DFT results

When an N interstitial located at the Sigma 5 (210)[001] symmetric tilt boundary in fluorite NiSi2 (most stable interstitial site, solute coverage of 1 atom per 1.30 nm²) is calculated with DFT-r2SCAN (remark: not checked against measurements), the segregation energy from an interstitial site in bulk NiSi2 (negative if bound) is -2.69 eV.
When interstitial N at the coincidence interface of Si-terminated NiSi2(111) with Si-terminated 3C-SiC(111) (one solute atom per 1.13 nm², matched at 9:13 surface cells, rotated by 13.9°, SiC strained by 2.9% and 2.9%) is calculated with DFT-r2SCAN (remark: not checked against measurements; an idealized interface, with no sites tried inside the SiC), the segregation energy from an interstitial site in bulk NiSi2 (negative if bound) (most stable site) is -1.96 eV.
We ran DFT-r2SCAN on interstitial C at the metastable form of the coincidence interface of Si-terminated NiSi2(111) with N-terminated TiN(111) (area per solute 0.88 nm², supercell with 7:12 surface cells, rotation angle 10.9°, in-plane strains in TiN of -2.8% and -2.8%) (remark: not checked against measurements; an idealized interface, with no sites tried inside the TiN; the clean interface may be only metastable) and found that its segregation energy from an interstitial site in bulk NiSi2 (negative if bound) (most stable site) is -2.33 eV.